Calculated properties

DD-RSH-CAM with spin-orbit coupling predicts that ZnAlSbTe (R3m) has an offset of the lowest direct gap above the band gap calculated with DD-RSH-CAM of 0.06 eV. DD-RSH-CAM gives tetragonal Li1 N2 P1 (I$\bar{4}$2d, no. 122) an offset of the lowest direct gap above the band gap calculated with DD-RSH-CAM of 0.91 eV. DD-RSH-CAM with spin-orbit coupling predicts that Li2CdO2 (P-3m1) has an offset of the lowest direct gap above the band gap calculated with DD-RSH-CAM of 0.30 eV. DD-RSH-CAM with spin-orbit coupling gives orthorhombic S4 Sn1 Sr2 (Ama2, no. 40) an offset of the lowest direct gap above the band gap calculated with DD-RSH-CAM of 0.00 eV.